orthorhombic Rh3AsP (space group I2_12_12_1) by DFT (LDA) => electronic DOS in a window of about ±0.4 eV centered on the Fermi energy 0.566 states/eV per atom
tetragonal ZnLiPd6Pt4 (space group I4/mmm) by DFT (LDA) => electronic DOS in a window of about ±0.4 eV centered on the Fermi energy 1.154 states/eV per atom